Within transition-state theory on r2SCAN+rVV10, a single Mn adatom on Cu(110) (remark: this method missed its lab check on barriers) is found to have a hop frequency per pathway in the second easiest direction at 25 °C of 4.1e-06 s⁻¹, a hop frequency per pathway in the second easiest direction at 100 °C of 0.017 s⁻¹, a hop frequency per pathway in the second easiest direction at 250 °C of 220 s⁻¹ and a hop frequency per pathway in the second easiest direction at 400 °C of 41000 s⁻¹.